DFT results

diamond cubic Si in Fd-3m, Cu on Si's site, charge -2, spin 1/2, about Cs symmetry, nucleus: Si with 1 Cu at 2.27 Å and 3 Si at 2.33 to 2.37 Å, 3.61 Å from the atom with the most spin, mean of 2 alike by r2SCAN on HSE06 geometries → local spin population from Voronoi analysis 0.067 electrons